Simulation summary

Calculations on the reaction Hf(C2H5)3* + F* → Hf vacancy + HfF(C2H5)3(g) at a top Hf atom (originally bonded to 6 F; already out on the surface, 6.3 Å from its lattice site) on fluorinated monoclinic HfO2(-111), with 18.3 F per nm² (in a rebuilt form of the surface, 1.31 nm² cell) with ωB97M-V//r2SCAN+rVV10 (remark: not checked against measurements; the surface has many rebuilt forms, and lower ones may exist; the surface is metastable, as it has a lower form) yield a desorption energy (E_des) of the etch product of 2.62 eV.
Calculations on the reaction GaH* + 2 F* → Ga vacancy + GaHF2(g) at a top Ga atom (originally bonded to 5 F) on GaF3(01-12) slab at its fivefold-coordinated site (2.01 nm² cell) with rev-vdW-DF2//r2SCAN+rVV10 (remark: not checked against measurements; a state may be metastable) yield a desorption energy (E_des) of the etch product of 2.89 eV.
With rev-vdW-DF2//r2SCAN+rVV10, we obtain for the reaction Zr(OCH3)3* + F* → ZrF(OCH3)3(g) at the added Zr atom (originally bonded to 6 F) on β-ZrF4(100) with one extra ZrF4 unit (1.54 nm² cell) (remark: not checked against measurements) a desorption energy (E_des) of the etch product of 2.49 eV.